Computed values

compound; space group; case; method; remark; magnetization M [μB/atom]; experimental value
VSnS4; P3m1; -2.25% biaxial strain in the (0001) plane, other dimensions held; GGA-PBEsol; -; 0.17; -
Ti2NbVO8; Pmmm; -2% biaxial strain in the (100) plane; GGA-PBEsol; -; 0.14; -
V2STe2; P-6m2; +5.4% shear strain between [1-100] and [11-20]; GGA-PBEsol; -; 0.25; -
Ba3Ru2SnO9; Cmmm; -; GGA-PBEsol; -; 0.27; -
W3ReFe8; P3m1; -; GGA-PBE; doubtful; 0.48; -
Fe3N (triiron nitride); P6_322; -; AM05; -; 1.54; saturation moment per atom 1.51 μB (average per Fe atom)
PdNi; Pm-3m; -; r²SCAN; -; 0.58; -
SnCr2O4; Ama2; -; r²SCAN; -; 0.86; -
Cu2CoSe3; P-6m2; -; PBE+rVV10L; -; 0.32; -
Fe3ScC; Pm-3m; on the lattice of Fe3AlC; DFT-LDA; -; 0.00; -
CrTi6C4Nb; P-6m2; -; GGA-PBE; -; 0.18; -
TiBrCl; P4/nmm; -; optB86b-vdW; -; 0.67; -
Li3Fe3PtO8; R-3m; -; rSCAN; not the ground state; 1.00; -
KLaNbRuO6; F-43m; -3% uniaxial strain along [111]; GGA-PBEsol; doubtful; 0.06; -
FeTaTe4; P2/m; -; rev-vdW-DF2; -; 0.10; -
GaVTe4; P-6m2; -; r²SCAN; doubtful: the cell's symmetry or starting geometry may have kept it from a lower structure; 0.16; -
NiTiO2Br2; -; isolated sheet; GGA-PBE; -; 0.34; -
Cr2AgTe4; Fd-3m; -0.5% biaxial strain in the (001) plane; vdW-DF-cx; -; 0.78; -
Nb3VO8; Cmmm; -3% uniaxial strain along [010]; r²SCAN; not the ground state; 0.33; -
MnAl; Pm-3m; -; revTPSS; -; 0.95; -
MnZnS2; Cm; +1.5% biaxial strain in the (001) plane; GGA-PBE; -; 0.00; -
MnCoP; P-62m; +2.4% biaxial strain in the (0001) plane; WC; -; 1.02; unstrained MnCoP (Pnma): saturation moment per atom 1 μB (approximate)
SrMn2As2; P-3m1; +1.6% biaxial strain in the (0001) plane; r²SCAN; -; 0.00; -
NiMnV2O7; C2; -; GGA-PBEsol; -; 0.62; -